Computed values

model 2 of the Σ17(530) Mo grain boundary by LDA (CP2K, on a learned potential's structure) -> specific GB resistivity γ 0.7079 fΩ m²
Ge hopping along Si⁴⁺-N(for O)-Si⁴⁺ in amorphous SiO2, model G (across 21: Si-O-Si 130°) by PET-MAD (a learned potential) -> formation energy with respect to the atom in crystalline silicon 1.63 eV, diffusion barrier 0.354 eV
Σ13(320) iridium grain boundary by LDA (CP2K, on a learned potential's structure) -> specific GB resistivity γ 0.3851 fΩ m²
amorphous Ti0.50(Si,Ge)0.50 contact to Si0.5Ge0.5 with Ge replaced by P at film site 6 (neighbouring atoms 7 Ti, 1 Ge and 1 Si, sample 4) by r²SCAN (our DFT code, unrelaxed) -> bulk-to-site segregation energy -1.17 eV, electron barrier height shift -0.00569 eV
H2FSi-OH by CCSD(T) (PySCF, jul-cc-pV(D+d)Z) -> Si-O bond energy 5.215 eV, reaction energy with a CF radical -2.289 eV
Se diffusion along Si⁴⁺–O–Si⁴⁺ in a-SiO2 (model B, crossing 16, ∠Si–O–Si = 130°) at strain ε = -2.1% by HSE06 -> formation energy with respect to the atom in crystalline silicon 0.594 eV, hop reaction energy (E_FS − E_IS) 0.0206 eV, diffusion barrier 0.997 eV
loss of CF2 from F(HO)(H3C)Si–CF3 by MP2 (PySCF) -> barrier height 1.356 eV, reaction energy 0.608 eV
wide sample 3 of the S-doped a-Ti0.50(Si,Ge)0.50/Si0.5Ge0.5 junction (dopant in place of Ge at film site 8, 4 Ti + 2 Ge coordination) by a tunnelling model on r²SCAN (VASP, relaxed) -> log10(contact resistivity in ohm-cm²) -8.98
O2 on the oxygen-precovered (111) surface of platinum (1/2 monolayer, +2% strain) by PET-MAD (a learned potential) -> dissociation barrier of O2 0.077 eV, adsorption energy of dissociatively adsorbed O2 -2.18 eV
As_Ge at the a-Ti0.50(Si,Ge)0.50/Si0.5Ge0.5 contact (plane 2, site 4, 1 Ge + 3 Si neighbours, sample 11) by PET-MAD (a learned potential, unrelaxed) -> bulk-to-site segregation energy -0.209 eV
Sb_Si at the a-Ti0.50Si0.50/Si contact (plane 2, site 2, 4 Si neighbours, sample 10) by r²SCAN (VASP, relaxed) -> bulk-to-site segregation energy -0.624 eV, electron barrier height shift -0.250 eV, volume expansion caused by the dopant 7.43 Å3
O/Ni(111) at -2.5% strain by RPA (GPAW) -> adsorption energy ΔE_O at θ = 1/4 ML -1.75 eV
O/Sc(0001) at -4% strain by BEEF-vdW (VASP) -> adsorption energy ΔE_O at θ = 1/4 ML -5.99 eV, adsorption energy E_ads of the O added between 1/4 and 1/2 ML -5.99 eV, oxygen adsorption energy for the coverage step from 1/2 to 1 ML -6.14 eV, Φ(1/4 ML) − Φ(clean) 0.23 eV, frequency of the oxygen vibration normal to the surface at 1/4 ML coverage 330 cm^-1
B_Si at the a-Hf0.50Si0.50/Si contact (sample 1, plane 2, site 4, neighbours: 1 Hf, 4 Si) by r²SCAN (VASP, relaxed, spin orbit: False) -> bulk-to-site segregation energy -0.592 eV, electron barrier height shift 0.319 eV, volume expansion caused by the dopant -10.3 Å3
P hopping along Si³⁺-Si³⁺-O at a Si(001)/SiO2 interface, model B (entry 2: Si-Si 2.26 Å, Si-O-Si 125°) by PET-MAD (a learned potential) -> formation energy with respect to the atom in crystalline silicon 4.18 eV, hop reaction energy (E_FS − E_IS) 0.118 eV
σ-bond insertion of SiCl(NH2) into H3Si–I by ωB97M-V (Psi4, basis: jun-cc-pV(Q+d)Z) -> complex binding energy 12.83 kJ/mol, insertion barrier height 56.14 kJ/mol, reaction energy ΔE -113.48 kJ/mol
adsorbed oxygen on a single-layer Pd skin on Ir(111) by the mean of r²SCAN and BEEF-vdW -> adsorption energy ΔE_O at θ = 1/4 ML -1.03 eV, adsorption energy E_ads of the O added between 1/4 and 1/2 ML -0.335 eV, Φ(1/4 ML) − Φ(clean) 0.84 eV, frequency of the oxygen vibration normal to the surface at 1/4 ML coverage 460 cm^-1, ΔE for exchanging the top two layers in the presence of oxygen 0.035 eV atom⁻¹
C jump along Si¹⁺→O→Si⁴⁺ at the SiO2/Si(110) interface (structure A, crossing no. 28, θ(Si–O–Si) = 150°) by r²SCAN (VASP, on a learned potential's structure) -> formation energy with respect to the atom in crystalline silicon 3.20 eV, hop reaction energy (E_FS − E_IS) 0.0767 eV
O/Zr(0001) system after a total O2 exposure of 3 L at T = 350 K by kinetic Monte Carlo on the mean of r²SCAN and BEEF-vdW -> surface coverage of O atoms 0.32 ML
C-segregated Σ5(310) GB of Mo (3-fold cell, interstitial position 2) by PET-MAD (a learned potential) -> segregation energy per defect -2.17 eV, grain boundary excess volume 0.275 angstrom
a (10-11) grain boundary in Ru with S in hole 1, in a 2-fold cell by r²SCAN (our DFT code, on a learned potential's structure) -> specific GB resistivity γ 0.6556 fΩ m²
Sb_Ge at the a-Ti0.50(Si,Ge)0.50/Si0.5Ge0.5 contact (plane 4, site 3, 1 Ge + 3 Si neighbours, sample 6) by a tunnelling model on r²SCAN (VASP, relaxed, spin orbit: False) -> log10(contact resistivity in ohm-cm²) -9.45
Σ11(113) Rh GB with H inserted interstitially at position 1 by r2SCAN -> segregation energy per defect -0.186 eV, boundary energy γ 0.253 J/m^2, grain boundary excess volume 0.242 angstrom, specific GB resistivity γ 0.2314 fΩ m²
Σ27(552) grain boundary in Mo with B at interstitial site 1 by PET-MAD (a learned potential) -> segregation energy per defect -2.48 eV, boundary energy γ 0.889 J/m^2, grain boundary excess volume 0.327 angstrom
Si diffusion step along the Si(I)-O-Si(IV) bridge at the Si(110)-SiO2 boundary (structure A, across 8, 135° Si-O-Si angle) by PET-MAD (a learned potential) -> hop reaction energy (E_FS − E_IS) 1.58 eV, diffusion barrier 1.83 eV
Sn for Si in the film (site 11, with 9 Ti and 1 Si as neighbours) at a contact of amorphous Ti0.62Si0.38 on Si, sample 1 by PET-MAD (a learned potential, unrelaxed) -> bulk-to-site segregation energy 0.0672 eV
arsenic dopant replacing silicon at film site 1, next to 1 Ti and 3 Si atoms, in sample 4 of an amorphous Ti0.50Si0.50 contact to silicon by r²SCAN (VASP, relaxed, k points: 4) -> bulk-to-site segregation energy -0.821 eV, electron barrier height shift 0.0116 eV, volume expansion caused by the dopant 1.84 Å3
Ga_Si at the a-Zr0.50Si0.50/Si contact (plane 4, site 1, 4 Si neighbours, sample 1) by r²SCAN (VASP, relaxed, k points: 6) -> bulk-to-site segregation energy -0.14 eV, electron barrier height shift 0.557 eV, volume expansion caused by the dopant 0.218 Å3
O2 on an Os monolayer on Co(0001) under +8% strain with 3/4 ML of preadsorbed O by the mean of r²SCAN and BEEF-vdW -> dissociation barrier of O2 0.92 eV, adsorption energy of dissociatively adsorbed O2 -2.49 eV
Pb hopping along Si⁰-Ge(for Si³⁺)-O at a Si(001)/SiO2 interface, model A (entry 1: Si-Si 2.39 Å, Si-O-Si 118°) at +2.5% strain by r²SCAN (CP2K, on a learned potential's structure, mesh: 2, spin orbit: False) -> formation energy with respect to the atom in crystalline silicon 2.50 eV, hop reaction energy (E_FS − E_IS) -1.11 eV
adsorbed oxygen on a single-layer Al skin on Ta(110) by the mean of r²SCAN and BEEF-vdW -> adsorption energy ΔE_O at θ = 1/4 ML -4.42 eV, frequency of the oxygen vibration normal to the surface at 1/4 ML coverage 338 cm^-1, ΔE for exchanging the top two layers in the presence of oxygen 0.45 eV atom⁻¹
Σ13(510) GB in Mo containing an interstitial S impurity in cavity 1 by LDA (SIESTA, unrelaxed, basis: double-ζ polarised) -> specific GB resistivity γ 0.6708 fΩ m²